crystal  space group  system  method  remark  result
orthorhombic HfO₂  Pca2₁, orthorhombic  F_O-La_Hf associate, S = 1/2 center of charge -1 and roughly C1 symmetry, on the O site coordinated by 3 Hf at 2.10 Å on average  DD-PBE0 on HSE06 geometries  this charge is never the stable one; the electron may be partly the host's own  combined contribution of all fluorine atoms to the net spin magnetisation 0.01 electrons; combined contribution of all hafnium atoms to the net spin magnetisation 0.62 electrons; combined contribution of all lanthanum atoms to the net spin magnetisation 0.00 electrons; combined contribution of all oxygen atoms to the net spin magnetisation 0.37 electrons
MgO  -  F_O-Ti_Mg associate, net charge 0, electron spin 3/2, roughly Cs local symmetry  HSE06  -  combined contribution of all fluorine atoms to the net spin magnetisation 0.12 electrons; combined contribution of all magnesium atoms to the net spin magnetisation 0.32 electrons; combined contribution of all oxygen atoms to the net spin magnetisation 0.41 electrons; combined contribution of all titanium atoms to the net spin magnetisation 2.16 electrons